First-principles data

aluminum nitride, titanium replacing aluminum paired with beryllium replacing aluminum, charge 0, atom: Be with 4 N at 1.80 to 1.93 Å, part of the defect | r2SCAN ΔSCF (remark: such values missed their lab check, which had only other elements; functionals differ on Be's initial-state shifts) | Be 1s BE shift due to initial-state effects, relative to the Be-on-Al defect at q = -1: 0.66 eV | final-state contribution to the Be 1s core-level shift relative to Be on the Al site in charge state -1: 0.02 eV
4H-silicon carbide, fluorine replacing carbon paired with beryllium replacing silicon, 4H polytype, charge -1, on the C site with 4 Si at 1.89 Å and the Si site with 4 C at 1.89 to 1.90 Å, atom: Be with 3 C at 1.81 to 1.86 Å and 1 F at 1.93 Å, part of the defect | r2SCAN ΔSCF (remark: such values missed their lab check, which had only other elements; functionals differ on Be's initial-state shifts) | Be 1s BE shift due to initial-state effects, relative to the Be-on-Si defect at q = -2: 0.95 eV | final-state contribution to the Be 1s core-level shift relative to Be on the Si site in charge state -2: 0.37 eV